PdPtCuGa (F-43m) by r2SCAN -> DOS(EF) (with SOC) 0.40 per eV per atom
Au7Zn2Ga2 (Imm2) by r2SCAN -> DOS(EF) (with SOC) 0.28 per eV per atom
Pt2AuIn (Pmmm) by r2SCAN -> DOS(EF) (with SOC) 0.25 per eV per atom
GdHgSbO (P4/nmm) by r2SCAN -> DOS(EF) (with SOC) 0.17 per eV per atom
WMo5 (C2/m) by r2SCAN -> DOS(EF) (with SOC) 0.53 per eV per atom
Mg5In4Sn (P4/mmm) by r2SCAN -> DOS(EF) (with SOC) 0.35 per eV per atom
Ti2IrN (R-3m) by r2SCAN -> DOS(EF) (with SOC) 0.71 per eV per atom, atomisation energy per atom including spin-orbit effects 6.46 eV atom⁻¹
Ca2Pt3Si (P63/mmc) by r2SCAN -> DOS(EF) (with SOC) 0.47 per eV per atom, atomisation energy per atom including spin-orbit effects 5.05 eV atom⁻¹
Ca4Sn2F (I4/mmm) by r2SCAN -> DOS(EF) (with SOC) 0.60 per eV per atom
Sc3BiAsO (P21/m) by r2SCAN -> DOS(EF) (with SOC) 0.42 per eV per atom
LaSnBi (Cmcm) by r2SCAN+rVV10 -> DOS(EF) (with SOC) 0.35 per eV per atom
Sc2Mg3Au2Zn (P-4m2) by r2SCAN -> DOS(EF) (with SOC) 0.49 per eV per atom
BaFePu2N4 (Cmcm) by r2SCAN -> DOS(EF) (with SOC) 0.59 per eV per atom
Ta3Ni20B6 (Fm-3m) by r2SCAN -> DOS(EF) (with SOC) 0.63 per eV per atom, atomisation energy per atom including spin-orbit effects 5.59 eV atom⁻¹
beta-TiIr (Pm-3m) by r2SCAN -> DOS(EF) (with SOC) 1.03 per eV per atom, atomisation energy per atom including spin-orbit effects 6.35 eV atom⁻¹
Pt5Cu2Ga (Pbam) by r2SCAN -> DOS(EF) (with SOC) 0.58 per eV per atom